With HSE06, we obtain for Cd3Zn2Se2Te3(100) surface [Imm2, #44] (4.3 Å film) an ionization energy of 5.7 eV. With HISS, we obtain for Sr2CaBN3(110) surface [P4/mmm, #123] (10.4 Å film) an ionization energy of 3.1 eV.